1. NbSe2I2 in C2/m: DD-r²SCANH with spin-orbit coupling E_g^dir − E_g (DD-r2SCANH) 0.10 eV
2. cubic magnesium fluorotitanate in No. 225: DD-r²SCANH E_g^dir − E_g (DD-r2SCANH) 0.00 eV
3. orthorhombic K2OsNCl5 in No. 62: DD-r²SCANH with spin-orbit coupling E_g^dir − E_g (DD-r2SCANH) 0.00 eV
4. PbFCl-type calcium fluoride bromide in No. 129: DD-r²SCANH with spin-orbit coupling E_g^dir − E_g (DD-r2SCANH) 0.00 eV
5. monoclinic calcium titanosilicate in No. 15: DD-r²SCANH E_g^dir − E_g (DD-r2SCANH) 0.09 eV
6. Sn2(BO3)Cl in P321: DD-r²SCANH with spin-orbit coupling E_g^dir − E_g (DD-r2SCANH) 0.14 eV
7. orthorhombic Sr2TaN3 in No. 36: DD-r²SCANH with spin-orbit coupling E_g^dir − E_g (DD-r2SCANH) 0.04 eV
8. rhombohedral La3In3SnTe7 in No. 146: DD-r²SCANH with spin-orbit coupling E_g^dir − E_g (DD-r2SCANH) 0.14 eV
9. NaAsH2 in C2: DD-r²SCANH with spin-orbit coupling E_g^dir − E_g (DD-r2SCANH) 0.21 eV
10. monoclinic GeSi3O8 in No. 5: DD-r²SCANH with spin-orbit coupling E_g^dir − E_g (DD-r2SCANH) 0.00 eV
11. monoclinic Cs3Rb(O2)2 in No. 5: DD-r²SCANH with spin-orbit coupling E_g^dir − E_g (DD-r2SCANH) 0.00 eV
12. Ta(TeO3)2Cl in P-1: DD-r²SCANH with spin-orbit coupling E_g^dir − E_g (DD-r2SCANH) 0.00 eV
13. LiGaGeSe4 in I-4: DD-r²SCANH with spin-orbit coupling E_g^dir − E_g (DD-r2SCANH) 0.15 eV
14. orthorhombic niobium(V) oxynitride in No. 29: DD-r²SCANH with spin-orbit coupling E_g^dir − E_g (DD-r2SCANH) 0.00 eV
15. orthorhombic CsSbO2 in No. 28: DD-r²SCANH with spin-orbit coupling E_g^dir − E_g (DD-r2SCANH) 0.06 eV
16. Dion–Jacobson rubidium calcium tantalate: DD-r²SCANH with spin-orbit coupling E_g^dir − E_g (DD-r2SCANH) 0.36 eV
17. rhombohedral cadmium orthoborate in No. 167: DD-r²SCANH with spin-orbit coupling E_g^dir − E_g (DD-r2SCANH) 0.15 eV
18. LiMgN in Pnma: DD-r²SCANH E_g^dir − E_g (DD-r2SCANH) 0.00 eV
19. orthorhombic CsAuTe in No. 51: DD-r²SCANH with spin-orbit coupling E_g^dir − E_g (DD-r2SCANH) 0.00 eV
20. calcite-type aluminium orthoborate: DD-r²SCANH E_g^dir − E_g (DD-r2SCANH) 0.11 eV
21. tetragonal BeV2O6 in No. 122: DD-r²SCANH E_g^dir − E_g (DD-r2SCANH) 0.00 eV
22. trigonal Ba2(IO3)(OH)3 in No. 157: DD-r²SCANH with spin-orbit coupling E_g^dir − E_g (DD-r2SCANH) 0.15 eV
23. alpha-zinc(II) chloride: DD-r²SCANH with spin-orbit coupling E_g^dir − E_g (DD-r2SCANH) 0.00 eV
24. triclinic CaZn(SCN)4 in No. 2: DD-r²SCANH with spin-orbit coupling E_g^dir − E_g (DD-r2SCANH) 0.04 eV